compound, system, functional, surface energy σ [J/m²], experiment
B1 niobium(IV) carbide(110) surface, 12.6 Å thick layer, MEAM (force field), 2.6, NbC (Fm-3m): mean surface energy 2.35 J/m²